| formula | space group | case | theory | remark | result |
|---|---|---|---|---|---|
| IrSn2 | Fm-3m, cubic | Nb at the Sn position, 1 in 16 | DFT-PBEsol | - | density of states within about 0.4 eV of the Fermi level 0.409 states/eV per atom |
| ordered Ga0.5Al0.5As(100) | Imm2, orthorhombic | 9.3 Å film | DFT (LDA) | - | theoretical band gap 0.00 eV |
| Y5CuIn4(110) | P4/mmm, tetragonal | 7.4 Å film | vdW-DF2 | doubtful: it includes the strain energy of another functional's geometry | surface energy 0.72 J/m2 |
| MnZnCr4S8 | I-4m2, tetragonal | - | DFT (r2SCAN) | - | largest spin moment on one atom 4.214 μB |